First-principles data

HF* → F* + H* on F-precovered Mo(110) (7.1 F atoms/nm²) (A = 1.12 nm²) was studied in harmonic transition-state theory on rev-vdW-DF2 (remark: this method missed its lab check on clean surfaces' barriers; any barrier to entering the layer is left out), where its log10(s<sub>r</sub>) at 300 °C, with s<sub>r</sub> the reactive sticking coefficient without blocking by the layer equals -3.3.